Calculated properties

When Ca migration by the vacancy mechanism in TaN (space group P-62m) (on Ta's site, paired with a vacancy of Ta, rich limits set by the pure elements or spontaneous vacancies, ignoring other compounds) is calculated with PBEsol on r2SCAN geometries (remark: the same calculation in r2SCAN missed its lab check; may not be converged with the cell's size; diffusion in real samples may be far faster), the activation energy for diffusion including vacancy formation in the tantalum-rich limit is 7.26 eV and the activation energy for diffusion including vacancy formation in the nitrogen-rich limit is 4.57 eV. When zinc diffusion via vacancies in Nb₄N₃ (space group I4/mmm) (Nb-site species + V_Nb pair, chemical-potential range cut off by elemental precipitation or spontaneous vacancies, stability against other compounds not imposed) is calculated with RPBE on r2SCAN geometries (remark: the same calculation in r2SCAN missed its lab check; diffusion in real samples may be far faster), the activation energy for diffusion including vacancy formation in the niobium-rich limit is 4.51 eV and the activation energy for diffusion including vacancy formation in the nitrogen-rich limit is 3.14 eV. We ran PBEsol on r2SCAN geometries on magnesium diffusion via vacancies in Hf (space group P6₃/mmc) (substitutional on the Hf site, paired with V_Hf) (remark: the same calculation in r2SCAN missed its lab check on differences between solutes) and found that its intrinsic diffusion activation energy (equilibrium vacancies) is 3.22 eV and its diffusion activation energy at constant vacancy concentration is 0.87 eV. We ran PBEsol on r2SCAN geometries on germanium diffusion via vacancies in Al₃Ni₂ (space group P3̄m1) (from Ge_Ni plus V_Ni, ground-state pair has Ge moved to the Al sublattice, rich-limit chemical potentials from the elements or vanishing vacancy formation energy, competing compounds neglected) (remark: the same calculation in r2SCAN missed its lab check; an upper bound; diffusion in real samples may be far faster) and found that its activation energy for diffusion including vacancy formation in the nickel-rich limit is 4.58 eV and its activation energy for diffusion including vacancy formation in the aluminum-rich limit is 3.03 eV. When palladium diffusion via vacancies in HfN (space group Fm3̄m) (Hf-site species + V_Hf pair, chemical-potential range cut off by elemental precipitation or spontaneous vacancies, stability against other compounds not imposed) is calculated with PBEsol on r2SCAN geometries (remark: the same calculation in r2SCAN missed its lab check; diffusion in real samples may be far faster), the activation energy for diffusion including vacancy formation in the hafnium-rich limit is 4.94 eV and the activation energy for diffusion including vacancy formation in the nitrogen-rich limit is 3.04 eV. When germanium diffusion via vacancies in TaTiN₂ (space group I4₁/amd) (ordered alloy, substitutional on the N site, paired with a N vacancy) is calculated with RPBE on r2SCAN geometries (remark: the same calculation in r2SCAN missed its lab check; diffusion in real samples may be far faster), the activation energy for diffusion including the vacancy formation energy relative to N₂ is 3.58 eV. We ran optB86b-vdW on r2SCAN geometries on bismuth diffusion via vacancies in AlTa₂C (space group P6₃/mmc) (substitutional on the Al site, paired with V_Al) (remark: the same calculation in r2SCAN missed its lab check; may not be converged with the cell's size; diffusion in real samples may be far faster) and found that its activation energy for diffusion including the vacancy formation energy relative to bulk aluminum is 3.08 eV. We ran r2SCAN on iridium diffusion via vacancies in Au (space group Fm3̄m) (substitutional on the Au site, paired with V_Au) (remark: this method missed its lab check on differences between solutes) and found that its intrinsic diffusion activation energy (equilibrium vacancies) is 1.91 eV and its diffusion activation energy at constant vacancy concentration is 1.48 eV. When palladium diffusion via vacancies in AlTiN₂ (space group I4₁/amd) (ordered alloy, substitutional on the N site, paired with a N vacancy) is calculated with RPBE on r2SCAN geometries (remark: the same calculation in r2SCAN missed its lab check; diffusion in real samples may be far faster), the activation energy for diffusion including the vacancy formation energy relative to N₂ is 5.46 eV. We ran RPBE on r2SCAN geometries on niobium diffusion via vacancies in RhSi (space group Pnma) (Rh-site species + V_Rh pair, cell setting b < a < c, chemical-potential range cut off by elemental precipitation or spontaneous vacancies, stability against other compounds not imposed) (remark: the same calculation in r2SCAN missed its lab check; may not be converged with the cell's size; an upper bound; diffusion in real samples may be far faster) and found that its activation energy for diffusion including vacancy formation in the rhodium-rich limit is 4.95 eV and its activation energy for diffusion including vacancy formation in the silicon-rich limit is 3.37 eV. When hafnium diffusion via vacancies in Al₃Ru₂ (space group I4/mmm) (Al-site species + V_Al pair, chemical-potential range cut off by elemental precipitation or spontaneous vacancies, stability against other compounds not imposed) is calculated with RPBE on r2SCAN geometries (remark: the same calculation in r2SCAN missed its lab check; a lower, disordered structure isn't counted; an upper bound; diffusion in real samples may be far faster), the activation energy for diffusion including vacancy formation in the ruthenium-rich limit is 3.06 eV and the activation energy for diffusion including vacancy formation in the aluminum-rich limit is 4.18 eV. When tin diffusion via vacancies in V₂N (space group P3̄1m) (at a V lattice site with a paired V vacancy, rich limits bounded by the pure elements or by spontaneously forming vacancies, no competing compounds included) is calculated with PBEsol on r2SCAN geometries (remark: the same calculation in r2SCAN missed its lab check; diffusion in real samples may be far faster), the activation energy for diffusion including vacancy formation in the vanadium-rich limit is 5.29 eV and the activation energy for diffusion including vacancy formation in the nitrogen-rich limit is 3.61 eV. We ran optB86b-vdW on r2SCAN geometries on Os migration by the vacancy mechanism in HfC (space group Fm-3m) (on C's site, paired with a vacancy of C, rich limits set by the pure elements or spontaneous vacancies, ignoring other compounds) (remark: the same calculation in r2SCAN missed its lab check; diffusion in real samples may be far faster) and found that its activation energy for diffusion including vacancy formation in the hafnium-rich limit is 2.14 eV and its activation energy for diffusion including vacancy formation in the carbon-rich limit is 3.55 eV. We ran optB86b-vdW on r2SCAN geometries on yttrium diffusion via vacancies in AlSc (space group Pm3̄m) (from Y_Al plus V_Al, ground-state pair has Y moved to the Sc sublattice, rich-limit chemical potentials from the elements or vanishing vacancy formation energy, competing compounds neglected) (remark: the same calculation in r2SCAN missed its lab check; the whole cell distorts, so it may depend on the cell's size; an upper bound; diffusion in real samples may be far faster) and found that its activation energy for diffusion including vacancy formation in the scandium-rich limit is 2.81 eV and its activation energy for diffusion including vacancy formation in the aluminum-rich limit is 3.76 eV. When calcium diffusion via vacancies in NbSi₂ (space group P6₂22) (Si-site species + V_Si pair, chemical-potential range cut off by elemental precipitation or spontaneous vacancies, stability against other compounds not imposed) is calculated with PBEsol on r2SCAN geometries (remark: the same calculation in r2SCAN missed its lab check; diffusion in real samples may be far faster), the activation energy for diffusion including vacancy formation in the niobium-rich limit is 2.25 eV and the activation energy for diffusion including vacancy formation in the silicon-rich limit is 3.24 eV. When scandium diffusion via vacancies in NbC (space group Fm3̄m) (Nb-site species + V_Nb pair, chemical-potential range cut off by elemental precipitation or spontaneous vacancies, stability against other compounds not imposed) is calculated with r2SCAN (remark: this method missed its lab check; diffusion in real samples may be far faster), the activation energy for diffusion including vacancy formation in the niobium-rich limit is 8.22 eV and the activation energy for diffusion including vacancy formation in the carbon-rich limit is 8.16 eV. We ran PBEsol on r2SCAN geometries on platinum diffusion via vacancies in NbN (space group P6̄m2) (Nb-site species + V_Nb pair, chemical-potential range cut off by elemental precipitation or spontaneous vacancies, stability against other compounds not imposed) (remark: the same calculation in r2SCAN missed its lab check; diffusion in real samples may be far faster) and found that its activation energy for diffusion including vacancy formation in the niobium-rich limit is 5.96 eV and its activation energy for diffusion including vacancy formation in the nitrogen-rich limit is 3.30 eV. When vanadium diffusion via vacancies in WSi₂ (space group I4/mmm) (W-site species + V_W pair, chemical-potential range cut off by elemental precipitation or spontaneous vacancies, stability against other compounds not imposed) is calculated with r2SCAN (remark: this method missed its lab check; may not be converged with the cell's size; an upper bound; diffusion in real samples may be far faster), the activation energy for diffusion including vacancy formation in the tungsten-rich limit is 10.28 eV and the activation energy for diffusion including vacancy formation in the silicon-rich limit is 9.35 eV. We ran RPBE on r2SCAN geometries on Ta migration by the vacancy mechanism in MoC (space group P-6m2) (on Mo's site, paired with a vacancy of Mo, rich limits set by the pure elements or spontaneous vacancies, ignoring other compounds) (remark: the same calculation in r2SCAN missed its lab check; diffusion in real samples may be far faster) and found that its activation energy for diffusion including vacancy formation in the molybdenum-rich limit is 8.34 eV and its activation energy for diffusion including vacancy formation in the carbon-rich limit is 7.98 eV. When Ca migration by the vacancy mechanism in ZrB2 (space group P6/mmm) (on Zr's site, paired with a vacancy of Zr, rich limits set by the pure elements or spontaneous vacancies, ignoring other compounds) is calculated with r2SCAN (remark: this method missed its lab check; may not be converged with the cell's size; diffusion in real samples may be far faster), the activation energy for diffusion including vacancy formation in the zirconium-rich limit is 11.22 eV and the activation energy for diffusion including vacancy formation in the boron-rich limit is 8.02 eV. When Ni migration by the vacancy mechanism in NiSi2 (space group Fm-3m) (self-diffusion, rich limits set by the pure elements or spontaneous vacancies, ignoring other compounds) is calculated with RPBE on r2SCAN geometries (remark: the same calculation in r2SCAN missed its lab check; diffusion in real samples may be far faster), the activation energy for diffusion including vacancy formation in the nickel-rich limit is 5.17 eV and the activation energy for diffusion including vacancy formation in the silicon-rich limit is 4.23 eV. When rhodium diffusion via vacancies in Os (space group P6₃/mmc) (substitutional on the Os site, paired with V_Os) is calculated with PBEsol on r2SCAN geometries (remark: the same calculation in r2SCAN missed its lab check on differences between solutes), the intrinsic diffusion activation energy (equilibrium vacancies) is 6.55 eV and the diffusion activation energy at constant vacancy concentration is 3.07 eV. When potassium diffusion via vacancies in Al₂Pt (space group Fm3̄m) (Al-site species + V_Al pair, chemical-potential range cut off by elemental precipitation or spontaneous vacancies, stability against other compounds not imposed) is calculated with RPBE on r2SCAN geometries (remark: the same calculation in r2SCAN missed its lab check; diffusion in real samples may be far faster), the activation energy for diffusion including vacancy formation in the platinum-rich limit is 0.81 eV and the activation energy for diffusion including vacancy formation in the aluminum-rich limit is 2.13 eV. We ran r2SCAN on Hf migration by the vacancy mechanism in TiB2 (space group P6/mmm) (on Ti's site, paired with a vacancy of Ti, rich limits set by the pure elements or spontaneous vacancies, ignoring other compounds) (remark: this method missed its lab check; may not be converged with the cell's size; diffusion in real samples may be far faster) and found that its activation energy for diffusion including vacancy formation in the titanium-rich limit is 11.80 eV and its activation energy for diffusion including vacancy formation in the boron-rich limit is 8.43 eV.